crystal & space group & case & functional & remark & result \\
\hline
Cu2SiSe4(101) surface & I-42m & 4.7 Å slab & vdW-DF3-opt1 & - & N(E) within ~0.2 eV of E_F 1.045 states/eV per atom \\
ScTaCo2Bi2(010) surface & Pmn2_1 & 8.6 Å slab & PBEsol & - & E_vac − E_CBM 4.19 eV \\
GeBi4Se7 & P-3m1 & Zn atom occupying a Bi lattice site (Zn(Bi)) (site 2 of 2), 1/12 substitution & HSE06 & - & theoretical maximum bandgap in the neighbourhood of the Fermi energy 0.711 eV; theoretical energy separation between the highest filled and lowest empty states 0.000 eV \\
Sn3GeS4Se4 & - & free-standing 2D crystal & rev-vdW-DF2 & - & E_vac − E_CBM 5.59 eV \\
Cs2RuCl6 & Fm-3m & (110) surface, 10.7 Å film & PBEsol & - & net magnetic moment μ 0.22 μB per atom \\
Zr7C3N4 & C2/m & - & r2SCAN+SOC & - & N(E) within ~0.4 eV of E_F 0.252 states/eV per atom \\
Zr4AlAs & P4/mcc & (101) surface, 4.2 Å film & HISS & doubtful: it includes the strain energy of another functional's geometry & surface formation energy 1.87 J/m^2 \\
TaN & P-62m & Zn substituting for Ta (6-fold site), 1 in 18 & PBEsol & - & N(E) within ~0.4 eV of E_F 0.157 states/eV per atom \\